Simulation summary

At the DFT-r2SCAN level, N(O) in MgZnO2 in Pmc21 (ordered alloy, Wyckoff position 2a, neighbors: 2 Mg + 2 Zn, mean distance 1.98 Å) (remark: the spin is unsure) shows a local moment on the N atom (charge 0, in its PAW sphere) of 0.52 μB.